Simulation summary

RPBE//r²SCAN+rVV10 run on α-cristobalite SiO2(101) with 4.9 Q3 silanols (single Si-OH) per nm², reaction O-SiPh(OMe)2* + H2O + H2O → O-SiPh(OH)(OMe)* + MeOH + H2O (co-reactant's ligand exchange; following O-H* + SiPh(OMe)3 → O-SiPh(OMe)2* + MeOH; the grafted Si is bonded to one O of the surface), 1.63 nm² cell (remark: r2SCAN+rVV10 missed its lab check on barriers; a higher saddle may lie on the way) finished: activation barrier (largest rise from a minimum to a saddle) = 1.48 eV, transition-state energy (relative to the separated reactants) = 0.87 eV, reverse barrier (largest rise from a minimum to a saddle) = 1.02 eV